(110) Heusler InPd2Sc surface (Fm-3m), 4.6 Å thick film / PET-OMAD-S (machine-learned potential) / surface energy γ: 1.18 J m-2
YAu2Al2 (I4/mmm), (100) surface, 8.2 Å film / MACE-MPA-0 (machine-learned potential) / surface energy γ: 1.12 J m-2
(010) orthorhombic AlWO4 surface (Cmmm), 6.6 Å thick film / r²SCAN+rVV10 / surface energy γ: 1.14 J m-2
Ga5Al7 (C2/m), (100) surface, 19.7 Å film / r2SCAN / surface energy γ: 0.68 J m-2
(001) orthorhombic TlK2Cl3 surface (Immm), 13.3 Å thick film / PET-OMAD-S (machine-learned potential) / surface energy γ: 0.26 J m-2
Ti2Co3Al2 (R3m), (11-20) surface, 4.1 Å film / PET-OMat-S (machine-learned potential) / surface energy γ: 1.66 J m-2
(11-20) trigonal AlBNP surface (P3m1), 6.3 Å thick film / LDA (remark: doubtful: it includes the strain energy of another functional's geometry) / surface energy γ: 1.64 J m-2
(110) tetragonal Au4HfSc surface (P4/mmm), 9.9 Å thick film / mBEEF (remark: doubtful: it includes the strain energy of another functional's geometry) / surface energy γ: 1.21 J m-2
(110) tetragonal Ru3MoSi2 surface (P4/mmm), 8.1 Å thick film / PBEsol / surface energy γ: 2.48 J m-2
AlSb (Cm), (010) surface, 8.0 Å film / HISS (remark: doubtful: it includes the strain energy of another functional's geometry) / surface energy γ: 0.06 J m-2
Hf3TaNi2 (Fmm2), (110) surface, 8.8 Å film / r²SCAN+rVV10 (remark: doubtful: it includes the strain energy of another functional's geometry) / surface energy γ: 2.57 J m-2
Heusler NbCo2Al (Fm-3m), (110) surface, 4.2 Å film / PBEsol / surface energy γ: 2.30 J m-2
(100) tetragonal CrTa4 surface (I4/m), 10.8 Å thick film / PBEsol / surface energy γ: 3.06 J m-2
(10-10) hexagonal Al6IrSi2 surface (P-62m), 17.3 Å thick film / HSE06 (remark: doubtful: it includes the strain energy of another functional's geometry) / surface energy γ: 0.89 J m-2
(11-20) hexagonal PtLuP surface (P-6m2), 6.1 Å thick film / HSE12s+SOC (remark: doubtful: it includes the strain energy of another functional's geometry) / surface energy γ: 1.57 J m-2
(100) orthorhombic CoNaF3 surface (Pnma), 11.2 Å thick film / r²SCAN+rVV10 (remark: not the ground state; doubtful: it includes the strain energy of another functional's geometry) / surface energy γ: 0.76 J m-2